DFT results

## Sc2Ti2O7 in C2/m
DFT (LDA) results
E_f: -3.62 eV atom⁻¹

## Mn3Ga in P63/mmc, (0001) surface, 8.1 Å film
DFT (LDA) results
magnetic moment: 0.23 μB per atom